{"compound": "hcp lutetium", "system": "-2% uniaxial strain parallel to [0001]", "method": "WC", "computed energy gap [eV]": 0.00, "measured": "unstrained Lu (P63/mmc): band gap = 0 eV (a metal, no gap)"}
{"compound": "LaB6", "space_group": "Pm-3m", "system": "at 2.5 GPa", "method": "GGA-PBEsol", "computed energy gap [eV]": 0.00}